Within HSE06 on r2SCAN geometries, a Ga atom (neighbours O at 1.88, 1.92, 2.00 and 2.01 Å; H at 1.68 Å; nearest metal Zn at 2.77 Å; 1.68 Å from the defect) at interstitial H (charge -1; as H on metal; nearest metals Ga at 1.7 Å, Zn at 1.8 Å, Ga at 3.1 Å, In at 3.4 Å and In at 3.5 Å) in underdense amorphous InGaZnO4 of density 4.75 g/cm³ (remark: such values missed their lab check; a learned potential made the glass; usually not the lowest form at this charge) is found to have a ⁷¹Ga quadrupole coupling C_Q (eQV_zz/h) of 16.2 MHz and a quadrupolar asymmetry of 0.20.
A Ga atom (bonded to 4 O; 3.79 Å from the defect) at interstitial H (charge -1; as a hydroxyl; nearest metals Ga at 2.3 Å, Ga at 2.5 Å, Ga at 2.6 Å, Ga at 2.9 Å and Ga at 3.2 Å) in amorphous Ga2O3 was studied in LAK on r2SCAN geometries (remark: such values missed their lab check; a learned potential made the glass; metals trap two of the electrons, and in HSE06 such forms are almost never as stable as charge +1; includes a lasting rearrangement of the glass), where its ⁷¹Ga quadrupole coupling C_Q (eQV_zz/h) equals -17.1 MHz.
A Ga atom (bonded to 4 O; 1.81 Å from the defect) at an O vacancy (charge 0; the missing O was bonded to 3 In and 1 Ga; nearest metals Ga at 1.8 Å, In at 1.8 Å, In at 2.2 Å, In at 2.5 Å and Ga at 3.3 Å) in amorphous In-Ga mixed oxide with a molar In-to-Ga ratio of 1:1 was studied in HSE06 on r2SCAN geometries (remark: such values missed their lab check; a learned potential made the glass), where its ⁷¹Ga quadrupole coupling C_Q (eQV_zz/h) equals -12.2 MHz.
Within r2SCAN meta-GGA, a Ga atom (bonded to 4 O; 1.91 Å from the defect) at an O vacancy (charge +2; the missing O was bonded to 3 Ga; nearest metals Ga at 1.9 Å, Ga at 1.9 Å, Ga at 2.4 Å, Zn at 2.7 Å and Zn at 3.1 Å) in amorphous mixed oxide of indium, gallium and zinc in the atomic proportions 1:3:2 (remark: such values missed their lab check; a learned potential made the glass) is found to have a ⁷¹Ga quadrupole coupling C_Q (eQV_zz/h) of -26.3 MHz and a quadrupolar asymmetry of 0.43.
A Ga atom (bonded to 4 O; 2.97 Å from the defect) at interstitial H (charge -1; as a hydroxyl; nearest metals In at 2.5 Å, In at 2.6 Å, In at 2.8 Å, Zn at 2.8 Å and Ga at 3.0 Å) in amorphous mixed oxide of indium, gallium and zinc in the atomic proportions 1:1:2 was studied in HSE06 on r2SCAN geometries (remark: such values missed their lab check; a learned potential made the glass; metals trap two of the electrons, and in HSE06 such forms are almost never as stable as charge +1; includes a lasting rearrangement of the glass), where its ⁷¹Ga quadrupole coupling C_Q (eQV_zz/h) equals -8.9 MHz.
A Ga atom (bonded to 4 O; 3.27 Å from the defect) at interstitial H (charge -1; as H on metal; nearest metals Zn at 1.7 Å, In at 2.0 Å, Zn at 2.4 Å, Zn at 3.1 Å and Ga at 3.3 Å) in amorphous mixed oxide of indium, gallium and zinc in the atomic proportions 1:1:4 was studied in LAK on r2SCAN geometries (remark: such values missed their lab check; a learned potential made the glass; usually not the lowest form at this charge; the sign means little, as η is near 1), where its ⁷¹Ga quadrupole coupling C_Q (eQV_zz/h) equals -15.9 MHz.
Within LAK on r2SCAN geometries, a Ga atom (bonded to 4 O; 2.19 Å from the defect) at an O vacancy (charge +2; the missing O was bonded to 1 In and 2 Ga; nearest metals Ga at 1.8 Å, Ga at 2.2 Å, In at 2.7 Å, Ga at 3.5 Å and Ga at 3.5 Å) in amorphous In-Ga oxide (In:Ga = 1:2) (remark: such values missed their lab check; a learned potential made the glass; includes a lasting rearrangement of the glass) is found to have a ⁷¹Ga quadrupole coupling C_Q (eQV_zz/h) of 22.1 MHz.
Within LAK on r2SCAN geometries, a Ga atom (bonded to 5 O; to 4 O without the defect; 2.99 Å from the defect) at an O vacancy (charge +2; the missing O was bonded to 2 In and 1 Ga; nearest metals In at 2.2 Å, In at 2.5 Å, Ga at 3.0 Å, Ga at 3.1 Å and In at 3.3 Å) in amorphous mixed oxide of indium, gallium and zinc in the atomic proportions 3:1:2 (remark: such values missed their lab check; a learned potential made the glass; includes a lasting rearrangement of the glass) is found to have a ⁷¹Ga quadrupole coupling C_Q (eQV_zz/h) of 13.6 MHz.
Within HSE06 on r2SCAN geometries, a Ga atom (bonded to 5 O; 2.94 Å from the defect) at interstitial H (charge -1; as a hydroxyl; nearest metals Zn at 2.4 Å, In at 2.6 Å, Zn at 2.6 Å, In at 2.7 Å and Zn at 2.9 Å) in amorphous mixed oxide of indium, gallium and zinc in the atomic proportions 5:1:3 (remark: such values missed their lab check; a learned potential made the glass; it may ionize in a larger cell; metals trap two of the electrons, and in HSE06 such forms are almost never as stable as charge +1; includes a lasting rearrangement of the glass) is found to have a ⁷¹Ga quadrupole coupling C_Q (eQV_zz/h) of -6.2 MHz.
Within LAK on r2SCAN geometries, a Ga atom (bonded to 4 O; 3.92 Å from the defect) at an O vacancy holding one H (charge -1; as H on metal; the missing O was bonded to 3 In and 1 Ga; nearest metals Ga at 2.0 Å, In at 2.3 Å, In at 2.3 Å, In at 2.8 Å and Zn at 3.5 Å) in amorphous mixed oxide of indium, gallium and zinc in the atomic proportions 3:2:1 (remark: such values missed their lab check; a learned potential made the glass; it may ionize in a larger cell; metals trap two of the electrons, and in HSE06 such forms are almost never as stable as charge +1; includes a lasting rearrangement of the glass) is found to have a ⁷¹Ga quadrupole coupling C_Q (eQV_zz/h) of 13.2 MHz.
A Ga atom (bonded to 4 O; 2.46 Å from the defect) at an O vacancy holding two H (charge +2; as one H on metal and a hydroxyl; the missing O was bonded to 1 Ga and 3 Zn; nearest metals Ga at 1.7 Å, Zn at 2.0 Å, Zn at 2.1 Å, Zn at 2.4 Å and Ga at 3.3 Å) in amorphous In-Ga-Zn oxide (In:Ga:Zn = 1:3:6) was studied in HSE06 on r2SCAN geometries (remark: such values missed their lab check; a learned potential made the glass; includes a lasting rearrangement of the glass), where its ⁷¹Ga quadrupole coupling C_Q (eQV_zz/h) equals 19.9 MHz.
Within LAK on r2SCAN geometries, a Ga atom (with a share of the trapped electrons; neighbours O at 1.92, 1.92, 1.96 and 2.02 Å; nearest metal Ga at 2.65 Å; 2.22 Å from the defect) at an O vacancy holding one H (charge -1; as H on metal; the missing O was bonded to 1 In and 2 Ga; nearest metals Ga at 2.0 Å, In at 2.1 Å, Ga at 2.2 Å, Ga at 2.6 Å and Ga at 3.4 Å) in amorphous In-Ga-Zn oxide (In:Ga:Zn = 2:3:1) (remark: such values missed their lab check; a learned potential made the glass; it may ionize in a larger cell; metals trap two of the electrons, and in HSE06 such forms are almost never as stable as charge +1) is found to have a ⁷¹Ga quadrupole coupling C_Q (eQV_zz/h) of 17.2 MHz and a quadrupolar asymmetry of 0.18.